First-principles data

- α-Ga2O3 (R-3c), H on O's site, charge +1, no free-carrier scattering, 1e20 defects/cm³: PBEsol (partly with r2SCAN force constants) + T-matrix and Boltzmann transport (remark: the same calculation in r2SCAN missed its lab check on dopants that give free carriers; the defect's scattering is probably a little low) ⟨τph-def⁻¹⟩ at 1.5 THz 0.91 ns⁻¹, ⟨τph-def⁻¹⟩ at 2 THz 3.3 ns⁻¹, ⟨τph-def⁻¹⟩ at 3 THz 35 ns⁻¹, ⟨τph-def⁻¹⟩ at 4 THz 43 ns⁻¹, ⟨τph-def⁻¹⟩ at 6 THz 44 ns⁻¹, ⟨τph-def⁻¹⟩ at 8 THz 62 ns⁻¹
- 3C-SiC, tin at the carbon position (Sn_C), neutral, 1e20 defects/cm³: PBEsol (partly with r2SCAN force constants) + T-matrix and Boltzmann transport (remark: the same calculation in r2SCAN missed its lab check) ⟨τph-def⁻¹⟩ at 2 THz 2.4 ns⁻¹, ⟨τph-def⁻¹⟩ at 3 THz 67 ns⁻¹, ⟨τph-def⁻¹⟩ at 4 THz 450 ns⁻¹, ⟨τph-def⁻¹⟩ at 6 THz 62 ns⁻¹, ⟨τph-def⁻¹⟩ at 8 THz 140 ns⁻¹, ⟨τph-def⁻¹⟩ at 12 THz 120 ns⁻¹
- BN (F-43m), vacancy on B's site, charge -3, no free-carrier scattering, 1e20 defects/cm³: r2SCAN + T-matrix and Boltzmann transport (remark: this method missed its lab check on dopants that give free carriers; the defect's scattering is probably a little low; a lower structure may have been missed; this charge state may not be the stable one) ⟨τph-def⁻¹⟩ at 3 THz 0.15 ns⁻¹, ⟨τph-def⁻¹⟩ at 4 THz 0.48 ns⁻¹, ⟨τph-def⁻¹⟩ at 6 THz 2.5 ns⁻¹, ⟨τph-def⁻¹⟩ at 8 THz 8.5 ns⁻¹, ⟨τph-def⁻¹⟩ at 12 THz 61 ns⁻¹, ⟨τph-def⁻¹⟩ at 16 THz 150 ns⁻¹
- cubic diamond (C), hafnium on a lattice site (Hf_C), neutral, 1e20 defects/cm³: r2SCAN + T-matrix and Boltzmann transport (remark: this method missed its lab check) ⟨τph-def⁻¹⟩ at 4 THz 48 ns⁻¹, ⟨τph-def⁻¹⟩ at 6 THz 820 ns⁻¹, ⟨τph-def⁻¹⟩ at 8 THz 87 ns⁻¹, ⟨τph-def⁻¹⟩ at 12 THz 78 ns⁻¹, ⟨τph-def⁻¹⟩ at 16 THz 160 ns⁻¹, ⟨τph-def⁻¹⟩ at 24 THz 150 ns⁻¹
- 3C-GaP, lanthanum at the gallium position (La_Ga), neutral, 1e20 defects/cm³: HSE06 (partly with r2SCAN force constants) + T-matrix and Boltzmann transport (remark: the same calculation in r2SCAN missed its lab check; from a small supercell, whose images affect the defect strongly) ⟨τph-def⁻¹⟩ at 0.5 THz 0.21 ns⁻¹, ⟨τph-def⁻¹⟩ at 1 THz 36 ns⁻¹, ⟨τph-def⁻¹⟩ at 1.5 THz 33 ns⁻¹, ⟨τph-def⁻¹⟩ at 2 THz 36 ns⁻¹, ⟨τph-def⁻¹⟩ at 3 THz 78 ns⁻¹
- β-Si3N4 (No. 176), N vacancy, 2c (on the threefold axis) N site, charge +1, no free-carrier scattering, 1e20 defects/cm³: PBEsol (partly with r2SCAN force constants) + T-matrix and Boltzmann transport (remark: the same calculation in r2SCAN missed its lab check on dopants that give free carriers; the defect's scattering is probably a little low; this method makes the pure crystal's conductivity far too high; a lower structure may have been missed; this charge state may not be the stable one) ⟨τph-def⁻¹⟩ at 2 THz 1.0 ns⁻¹, ⟨τph-def⁻¹⟩ at 3 THz 7.6 ns⁻¹, ⟨τph-def⁻¹⟩ at 4 THz 86 ns⁻¹, ⟨τph-def⁻¹⟩ at 6 THz 140 ns⁻¹, ⟨τph-def⁻¹⟩ at 8 THz 110 ns⁻¹, ⟨τph-def⁻¹⟩ at 12 THz 110 ns⁻¹
- sapphire (Al2O3), gallium at the aluminum position (Ga_Al), neutral, 1e20 defects/cm³: PBEsol (partly with r2SCAN force constants) + T-matrix and Boltzmann transport (remark: the same calculation in r2SCAN missed its lab check) ⟨τph-def⁻¹⟩ at 2 THz 0.27 ns⁻¹, ⟨τph-def⁻¹⟩ at 3 THz 2.0 ns⁻¹, ⟨τph-def⁻¹⟩ at 4 THz 12 ns⁻¹, ⟨τph-def⁻¹⟩ at 6 THz 170 ns⁻¹, ⟨τph-def⁻¹⟩ at 8 THz 78 ns⁻¹, ⟨τph-def⁻¹⟩ at 12 THz 45 ns⁻¹
- zincblende Ge0.5Si0.5, lithium in an interstitial position (Li_i), ordered model, charge +1, no free-carrier scattering, 1e20 defects/cm³: HSE06 (partly with r2SCAN force constants) + T-matrix and Boltzmann transport (remark: the same calculation in r2SCAN missed its lab check on dopants that give free carriers; the real, disordered material conducts heat much less well) ⟨τph-def⁻¹⟩ at 0.5 THz 0.00068 ns⁻¹, ⟨τph-def⁻¹⟩ at 1 THz 0.012 ns⁻¹, ⟨τph-def⁻¹⟩ at 1.5 THz 0.076 ns⁻¹, ⟨τph-def⁻¹⟩ at 2 THz 0.35 ns⁻¹, ⟨τph-def⁻¹⟩ at 3 THz 9.9 ns⁻¹, ⟨τph-def⁻¹⟩ at 4 THz 23 ns⁻¹
- diamond cubic Si (No. 227), selenium on a lattice site (Se_Si), charge +2, no free-carrier scattering, 1e20 defects/cm³: PBEsol (partly with r2SCAN force constants) + T-matrix and Boltzmann transport (remark: the same calculation in r2SCAN missed its lab check on dopants that give free carriers; from a small supercell, whose images affect the defect strongly) ⟨τph-def⁻¹⟩ at 1 THz 0.15 ns⁻¹, ⟨τph-def⁻¹⟩ at 1.5 THz 0.98 ns⁻¹, ⟨τph-def⁻¹⟩ at 2 THz 4.8 ns⁻¹, ⟨τph-def⁻¹⟩ at 3 THz 120 ns⁻¹, ⟨τph-def⁻¹⟩ at 4 THz 82 ns⁻¹, ⟨τph-def⁻¹⟩ at 6 THz 60 ns⁻¹
- wurtzite ZnO (No. 186), O vacancy, charge +2, no free-carrier scattering, 1e20 defects/cm³: PBEsol (partly with r2SCAN force constants) + T-matrix and Boltzmann transport (remark: the same calculation in r2SCAN missed its lab check on dopants that give free carriers; the defect's scattering is probably a little low; the longest shear waves are probably too slow; a lower structure may have been missed; this charge state may not be the stable one) ⟨τph-def⁻¹⟩ at 0.5 THz 0.13 ns⁻¹, ⟨τph-def⁻¹⟩ at 1 THz 1.8 ns⁻¹
- zincblende InP (No. 216), carbon at the indium position (C_In), neutral, 1 unpaired electron, C relaxed off the site, 1e20 defects/cm³: r2SCAN + T-matrix and Boltzmann transport (remark: this method missed its lab check; leaves out scattering by the defect's spin or reorientation) ⟨τph-def⁻¹⟩ at 0.5 THz 0.089 ns⁻¹, ⟨τph-def⁻¹⟩ at 1 THz 2.2 ns⁻¹, ⟨τph-def⁻¹⟩ at 1.5 THz 25 ns⁻¹, ⟨τph-def⁻¹⟩ at 2 THz 61 ns⁻¹, ⟨τph-def⁻¹⟩ at 3 THz 120 ns⁻¹
- GaInZnO4 (No. 160), arsenic at the zinc position (As_Zn), ordered model, charge +3, no free-carrier scattering, 1e20 defects/cm³: r2SCAN + T-matrix and Boltzmann transport (remark: this method missed its lab check on dopants that give free carriers; the defect's scattering is probably a little low; the real, disordered material conducts heat much less well) ⟨τph-def⁻¹⟩ at 0.5 THz 0.16 ns⁻¹, ⟨τph-def⁻¹⟩ at 1 THz 3.2 ns⁻¹, ⟨τph-def⁻¹⟩ at 1.5 THz 27 ns⁻¹, ⟨τph-def⁻¹⟩ at 2 THz 140 ns⁻¹, ⟨τph-def⁻¹⟩ at 3 THz 88 ns⁻¹, ⟨τph-def⁻¹⟩ at 4 THz 120 ns⁻¹
- zincblende GaAs (No. 216), oxygen at the arsenic position (O_As), neutral, 1 unpaired electron, O relaxed off the site, 1e20 defects/cm³: PBEsol (partly with r2SCAN force constants) + T-matrix and Boltzmann transport (remark: the same calculation in r2SCAN missed its lab check; leaves out scattering by the defect's spin or reorientation; rough, as it relaxed to another structure than r2SCAN's; that move may be an artifact of one k-point) ⟨τph-def⁻¹⟩ at 0.5 THz 0.066 ns⁻¹, ⟨τph-def⁻¹⟩ at 1 THz 1.3 ns⁻¹, ⟨τph-def⁻¹⟩ at 1.5 THz 9.8 ns⁻¹, ⟨τph-def⁻¹⟩ at 2 THz 38 ns⁻¹, ⟨τph-def⁻¹⟩ at 3 THz 44 ns⁻¹, ⟨τph-def⁻¹⟩ at 4 THz 15 ns⁻¹
- wurtzite GaN (P63mc), Gd on Ga's site, neutral, 1e20 defects/cm³: HSE06 (partly with r2SCAN force constants) + T-matrix and Boltzmann transport (remark: the same calculation in r2SCAN missed its lab check; from a small supercell, whose images affect the defect strongly) ⟨τph-def⁻¹⟩ at 1 THz 0.31 ns⁻¹, ⟨τph-def⁻¹⟩ at 1.5 THz 2.3 ns⁻¹, ⟨τph-def⁻¹⟩ at 2 THz 17 ns⁻¹, ⟨τph-def⁻¹⟩ at 3 THz 230 ns⁻¹, ⟨τph-def⁻¹⟩ at 4 THz 63 ns⁻¹, ⟨τph-def⁻¹⟩ at 6 THz 41 ns⁻¹
- zincblende AlAs, tantalum at the aluminum position (Ta_Al), neutral, 2 unpaired electrons, 1e20 defects/cm³: HSE06 (partly with r2SCAN force constants) + T-matrix and Boltzmann transport (remark: the same calculation in r2SCAN missed its lab check; leaves out scattering by the defect's spin or reorientation) ⟨τph-def⁻¹⟩ at 0.5 THz 0.089 ns⁻¹, ⟨τph-def⁻¹⟩ at 1 THz 2.3 ns⁻¹, ⟨τph-def⁻¹⟩ at 1.5 THz 49 ns⁻¹, ⟨τph-def⁻¹⟩ at 2 THz 190 ns⁻¹, ⟨τph-def⁻¹⟩ at 3 THz 67 ns⁻¹, ⟨τph-def⁻¹⟩ at 4 THz 54 ns⁻¹
- cubic BAs, germanium at the arsenic position (Ge_As), charge -1, no free-carrier scattering, 1e20 defects/cm³: PBEsol (partly with r2SCAN force constants) + T-matrix and Boltzmann transport (remark: the same calculation in r2SCAN missed its lab check on dopants that give free carriers; the change in the bonds probably reaches beyond the atoms calculated) ⟨τph-def⁻¹⟩ at 1.5 THz 0.0042 ns⁻¹, ⟨τph-def⁻¹⟩ at 2 THz 0.013 ns⁻¹, ⟨τph-def⁻¹⟩ at 3 THz 0.093 ns⁻¹, ⟨τph-def⁻¹⟩ at 4 THz 1.5 ns⁻¹, ⟨τph-def⁻¹⟩ at 6 THz 3.9 ns⁻¹, ⟨τph-def⁻¹⟩ at 8 THz 3.0 ns⁻¹
- wurtzite AlN, boron at the nitrogen position (B_N), charge +4, B relaxed off the site, like an interstitial beside a vacancy, no free-carrier scattering, 1e20 defects/cm³: PBEsol (partly with r2SCAN force constants) + T-matrix and Boltzmann transport (remark: the same calculation in r2SCAN missed its lab check on dopants that give free carriers; the defect's scattering is probably a little low) ⟨τph-def⁻¹⟩ at 2 THz 2.2 ns⁻¹, ⟨τph-def⁻¹⟩ at 3 THz 14 ns⁻¹, ⟨τph-def⁻¹⟩ at 4 THz 100 ns⁻¹, ⟨τph-def⁻¹⟩ at 6 THz 290 ns⁻¹, ⟨τph-def⁻¹⟩ at 8 THz 250 ns⁻¹, ⟨τph-def⁻¹⟩ at 12 THz 220 ns⁻¹